Calculated properties

HSE06 gives the point defect Ti_i in c-elemental silicon (charge +2, spin 1, about C3v symmetry, nucleus: Si with 4 Si at 2.34 to 2.36 Å, 4.82 Å from the atom with the most spin, mean of 3 alike) (remark: the isotropic part lacks core polarization) a principal ²⁹Si hyperfine value (smallest in size) of -10.9 MHz, a principal ²⁹Si hyperfine value (middle in size) of -11.1 MHz and a principal ²⁹Si hyperfine value (largest in size) of -13.2 MHz.
ωB97M-V//ωB97X-D3(BJ) predicts that dissociative ionization of gas-phase ClOF by electron impact to give ClO⁺ + F + 2e⁻ (remark: not checked against measurements) has a thermochemical threshold energy at 0 K of 12.35 eV.
HSE06 gives MnP-type PdSi (Pnma) (r2SCAN structure, axes b < a < c) a product ρλ of resistivity and mean free path (constant mean free path, along a) of 10.9 ×10⁻¹⁶ Ω m², a product ρλ of resistivity and mean free path (constant mean free path, along b) of 14.9 ×10⁻¹⁶ Ω m², a product ρλ of resistivity and mean free path (constant mean free path, along c) of 16.6 ×10⁻¹⁶ Ω m² and a product ρλ of resistivity and mean free path (constant mean free path, from the conductivity's mean over directions) of 13.7 ×10⁻¹⁶ Ω m².
RPBE ΔSCF on r2SCAN+rVV10 geometries predicts that an O atom (in C5MoO5; bonded to C; O-C 1.14 Å; one of 2 alike) of the adsorbed product of the step Mo(CO)6 → Mo(CO)5* + CO* on bare Pt(111) surface (at a coverage of 0.94/nm²) (remark: not checked against measurements; the program warned about the relaxation's electronic state; the product may have lower forms) has a core-level O 1s binding-energy shift (relative to O bonded to C in gaseous hexacarbonylmolybdenum, after adding the adsorbate-free surface's work function) of -2.06 eV.
r2SCAN on r2SCAN+rVV10 geometries predicts that a Cl atom (bonded to Si) of intact adsorbed SiH2Cl2 on Ru(0001) surface with a 1/4 ML p(2×2) oxygen adlayer in hcp hollow sites (at a coverage of 0.99/nm²) (remark: at best metastable, as a reacted form is lower) has a Bader charge of Cl (ground state) of -0.75 e.
r²SCAN gives Cl at the coincidence interface of Rh(111) with TiN(001) (one solute atom per 1.00 nm², matched at 16:11 surface cells, rotated by 4.3°, TiN strained by 2.4% and -0.8%) (remark: this method missed its lab check; an idealized interface, with no sites tried inside the TiN; the host has moments that may be an artifact) a Rice-Wang change in the work of separation per solute atom (negative if embrittling) (solute on the TiN fracture surface) of -3.65 eV and a change in the work of separation per area (solute on the TiN fracture surface) of -0.58 J/m².
ωB97M-V//ωB97X-D3(BJ) gives the FeBr2 + O⁻ channel of DEA to gaseous FeOBr2 (remark: not checked against measurements; unsure, as CCSD(T) disagrees) a thermochemical threshold energy at 0 K of 0.40 eV.
RPBE on rescaled r2SCAN geometries gives a suspended 0.57 nm diameter [100]-oriented nanowire of ruthenium monosilicide (Pm-3m) (6-atom Ru3Si3 repeat unit, axial transport at 300 K) (remark: not checked against measurements) a ballistic conductance (Fermi level shifted by -0.2 eV) of 1.52 G₀, a ballistic conductance (Fermi level shifted by -0.1 eV) of 1.77 G₀, a ballistic conductance (Fermi level shifted by +0.1 eV) of 3.08 G₀ and a ballistic conductance (Fermi level shifted by +0.2 eV) of 4.28 G₀.
DD-RSH-CAM gives interstitial F in α-Al2O3 (R-3c) (remark: a lower state may be missing; this method missed its lab check) a lowest stable charge of -1 e.
HSE06 (partly with r2SCAN force constants) + T-matrix and Boltzmann transport predicts that the point defect Au_Ga in alpha-gallium mononitride (charge state +1, 3 unpaired electrons, free-carrier scattering neglected, defect concentration 1 × 10²⁰ cm⁻³) (remark: the same calculation in r2SCAN missed its lab check on dopants that give free carriers; the defect's scattering is probably a little low; leaves out scattering by the defect's spin or reorientation; from a small supercell, whose images affect the defect strongly) has a lattice thermal conductivity at 300 K (perpendicular to c) of 89.6 W/(m K) and a lattice thermal conductivity at 300 K (along c) of 86.5 W/(m K).
r²SCAN gives an O vacancy in amorphous InGaZnO4 (168-atom sample no. 1, Fermi level at the conduction band minimum, against ½O2) (remark: a learned potential made the glass; not checked against measurements) a lowest formation energy plus long-range migration barrier (charge +2) of 3.41 eV.
r²SCAN gives the point defect P_Si in hafnon (hafnium(IV) silicate) (total magnetization (μB): 0 for q = +1, 1 for q = 0) (remark: one charge is never the lowest (negative U); from an extrapolated curve; such values missed their lab check) a relaxation energy (charge 0, from the geometry of charge +1) of 2.67 eV and a Huang Rhys factor (charge 0, from the geometry of charge +1) of 59.
RPBE predicts that Au-alloyed Ta(110), with a top-layer Au fraction of 0.25 (remark: the added element's arrangement is assumed) has a work function of 4.27 eV.
r²SCAN predicts that interstitial H in amorphous Ga-Zn oxide (Ga:Zn = 2:1) (charge -1, with H bonded to Ga at 1.54 Å, and 2.46 Å from the nearest O) (remark: a learned potential made the glass; this method's wavenumbers just missed their lab check) has a highest harmonic wavenumber of H of 2024 cm-1 and a Bader charge of H of -0.39 e.
ωB97M-V//r2SCAN+rVV10 predicts that the reaction N-H* + Ru(EtCp)2 → N-Ru(EtCp)* + EtCpH (Ru(EtCp)2 = bis(ethylcyclopentadienyl)ruthenium) at a full inhibitor layer of dichlorodimethylsilane (bound by SiMe2Cl2 + H* → SiC2H6Cl* + HCl; 2.6 per nm²) on a-Si3N4 with an areal density of 4.3 per nm² for NH2 and 4.3 per nm² for NH (1.16 nm² periodic slab model) (remark: not checked against measurements; its edge-sharing tetrahedra may be unusually reactive; one patch of a glass that a learned potential made; the slab has a lower form) has a reaction energy (from the separated reactants to the adsorbed products) of 3.15 eV.
r2SCAN with semicore states gives an In atom (bonded to 5 O at 2.12 to 2.28 Å) in amorphous In-Zn oxide (In:Zn = 5:1) (defect-free, quenched sample 1) (remark: such values missed their lab check, which had only other elements; a learned potential made the glass; the sign means little, as η is near 1) a quadrupole coupling C_Q of ¹¹⁵In of -219 MHz.
LAK on r2SCAN geometries gives a Zn atom (neighbours O at 1.89, 1.95 and 1.99 Å; nearest metal In at 2.80 Å; 1.53 Å from the defect) at an O vacancy (charge +1; the missing O was bonded to 1 In and 2 Zn; nearest metals Zn at 1.5 Å, In at 2.0 Å, Zn at 2.6 Å, Zn at 3.3 Å and Zn at 3.4 Å) in a-In–Ga–Zn–O with cation ratio In:Ga:Zn = 2:1:3 (remark: not checked against measurements; a learned potential made the glass; it may ionize in a larger cell; the isotropic part lacks core polarization; this form is never the stable one in HSE06) an isotropic ⁶⁷Zn hyperfine coupling of 63.9 MHz, a principal ⁶⁷Zn hyperfine value (smallest in size) of 54.8 MHz, a principal ⁶⁷Zn hyperfine value (middle in size) of 59.6 MHz and a principal ⁶⁷Zn hyperfine value (largest in size) of 77.2 MHz.
LDA predicts that rutile TiO2 codoped with 1 Y_Ti and 1 Sb_Ti per 8 f.u. (lowest-energy configuration found, relaxed to zero stress, space group C2, parent rutile axes with a ≤ b) (remark: the same calculation in r2SCAN+rVV10 missed its lab check; functionals disagree on whether it's polar; the cell is polar, so this may be a frozen ferroelectric's response; undoped rutile TiO2 comes out much too soft) has a soft-mode frequency along a of 214 cm-1, a soft-mode frequency along b of 214 cm-1, a soft-mode frequency along c of 76 cm-1, a soft-mode share of the ionic permittivity along a of 0.20, a soft-mode share of the ionic permittivity along b of 0.20 and a soft-mode share of the ionic permittivity along c of 0.77.
PBEsol gives LuGe2 (Cmcm) (remark: not checked against measurements) a ballistic conductance per area (across the (001) plane) of 0.712 ×10¹⁵ S/m², a ballistic conductance per area (across the (100) plane) of 0.584 ×10¹⁵ S/m², a ballistic conductance per area (across the (010) plane) of 0.447 ×10¹⁵ S/m², a ballistic conductance per area (across the (110) plane) of 0.578 ×10¹⁵ S/m², a ballistic conductance per area (across the (101) plane) of 0.629 ×10¹⁵ S/m² and a ballistic conductance per area (across the (011) plane) of 0.706 ×10¹⁵ S/m².
a collision-limit estimate on r2SCAN-D4//PBE0-D3(BJ) gives the gas-phase reaction FeCl → Fe + Cl (remark: not checked against measurements; a ground state's spin is unsure) a log10 of an upper bound on the high-pressure rate constant in s⁻¹ (200 °C) of -25.9, a log10 of an upper bound on the high-pressure rate constant in s⁻¹ (300 °C) of -18.7 and a log10 of an upper bound on the high-pressure rate constant in s⁻¹ (400 °C) of -13.7.
r²SCAN gives regular Ga-O bond near the a-HfO2/a-InGa3Zn2O8 interface (1.6 Å into the amorphous InGa3Zn2O8 from interface 2, total charge 0, reaction: among the atoms of Ga-O + H2, a step that breaks Ga-O, In-O, In-O, Hf-O, Hf-H and H-H and forms In-H, O-Hf and O-H) (remark: one path at one site in one model; the reactants have a lower arrangement; the products have a lower arrangement; not checked against measurements) a reaction energy (final less initial state) of 1.03 eV.
rev-vdW-DF2 predicts that Ta(CH3)2Cl2* dissociation to Ta(CH3)Cl2* + CH3* on TaSi2(10-12)-Si (remark: this method puts whole depositions too far uphill; the surface itself rearranges) has a reaction energy (each species adsorbed separately) of -1.27 eV.
RPBE-D3//r2SCAN+rVV10 predicts that HfCp2Cl2 adsorbed on diamond(100)-(2×1), with one H on each dimer atom (molecular adsorption, coverage 0.99 nm⁻²) (remark: not checked against measurements) has an adsorption energy (negative if bound) of -0.61 eV.
r2SCAN+rVV10 gives GaEt3 adsorbed on bare Ti(0001) (coverage 0.84 per nm², intact) (remark: the slab's magnetism is unchecked; the slab's magnetism is probably much exaggerated; at best metastable, as a reacted form is lower in r2SCAN+rVV10) a shortest bond from adsorbate Ga to surface Ti of 2.67 Å, a shortest bond from adsorbate C to surface Ti of 2.09 Å, a shortest bond from adsorbate H to surface Ti of 1.97 Å, a largest change in Ga-C bond length on adsorption of 0.268 Å, a largest change in C-H bond length on adsorption of 0.055 Å and a largest change in C-C bond length on adsorption of -0.020 Å.